Simulation summary

Cu2CdSiTe2Se2 (space group Fmm2, no. 42) | HSE06 + spin-orbit coupling | n_i(600 K): 5.3e+14 cm⁻³ | n_i(900 K): 4.2e+16 cm⁻³
KTi2F7 (space group P2/m) | r²SCAN+U | energy above the hull (EAH): 3 meV per atom | theoretical density: 3.34 g/cm3
ThTe3 (space group P21/m) | r²SCAN+rVV10 | square root of the per-axis mean-square displacement (MSD) of Th at 298 K: 0.100 angstrom | square root of the per-axis mean-square displacement (MSD) of Te at 298 K: 0.123 angstrom
TiCoPtZn (space group F-43m, no. 216) | PBEsol | ħω_p for each spin channel: 2.1 eV | single-spin density of states at the Fermi energy: 0.19 per eV per atom | EPC constant λ (each spin): 0.26 | electron–phonon transport coupling constant λ_tr for carriers of either spin: 0.30